DFT results

| Crystal | Symmetry | Case | Theory | Remark | Result |
|---|---|---|---|---|---|
| ordered Rb<sub>0.5</sub>Na<sub>0.5</sub>MgBi | P4mm, tetragonal | - | HSE06 | - | calculated band-gap energy 0.68 eV |
| niobium(IV) oxide (NbO<sub>2</sub>) | R3m, rhombohedral | - | LDA | - | average DOS within approximately ±0.4 eV of the Fermi level 0.607 states/eV per atom |
| AlCr | Pm-3m, cubic | - | HSE06 | not the ground state; without LO-TO splitting | highest optical phonon frequency at Γ 316 cm^-1 |
| ordered Sr<sub>2</sub>Cd<sub>0.5</sub>Hg<sub>0.5</sub>As<sub>2</sub> | Cm, monoclinic | +1% (001) biaxial strain | vdW-DF2 | - | atomic volume 32.0 A^3/atom |